{"formula": "diamond cubic silicon", "sg": "No. 227", "case": "In(Si)–In(Si), charge -1, spin 1/2, about D3d symmetry, nucleus: Si with 4 Si at 2.34 to 2.37 Å, 3.71 Å from the atom with the most spin, mean of 6 alike", "xc": "PBEsol on HSE06 geometries", "spin density integrated over the atom's Voronoi cell [electrons]": 0.025}
{"formula": "4H-silicon carbide", "case": "O(i)–O(i), 4H polytype, charge -1, spin 1/2, about C1 symmetry, nucleus: Si with 1 O at 1.81 Å and 4 C at 1.90 to 2.00 Å, 2.0 Å from the atom with the most spin", "xc": "r²SCAN on HSE06 geometries", "remark": "this charge is never the stable one", "spin density integrated over the atom's Voronoi cell [electrons]": 0.010}